Formula; Space group; Method; Result
C₁₀H₁₄AuF₃N₅O₂P; P1̄; r2SCAN+rVV10; "F 2p electron count per atom (filled states) 5.1; occupied F 2p band center relative to the valence band maximum -6.45 eV"
Sr₂Zn₃In₆ intermetallic; P6̄2m; r²SCAN; "Zn 3d electron count per atom (filled states) 10; normalized first moment of the occupied Zn 3d projected density of states about EF -7.62 eV; In 5s electron count per atom (filled states) 1.3; normalized first moment of the occupied In 5s projected density of states about EF -5.56 eV; In 5p electron count per atom (filled states) 2.6; normalized first moment of the occupied In 5p projected density of states about EF -2.79 eV"
CaSiAs₂; I4̄2d; r²SCAN; "Si 3p electron count per atom (filled states) 2.5; As 4s electron count per atom (filled states) 1.6; occupied As 4s band center relative to the valence band maximum -10.95 eV; As 4p electron count per atom (filled states) 4.1; occupied As 4p band center relative to the valence band maximum -2.84 eV"
IrRhY₂B₂N₂; P4̄m2; r²SCAN; "Y 4d electron count per atom (filled states) 1.6; normalized first moment of the occupied Y 4d projected density of states about EF -3.85 eV; Rh 4d electron count per atom (filled states) 8.2; normalized first moment of the occupied Rh 4d projected density of states about EF -3.24 eV; Ir 5d electron count per atom (filled states) 7.9; normalized first moment of the occupied Ir 5d projected density of states about EF -3.47 eV"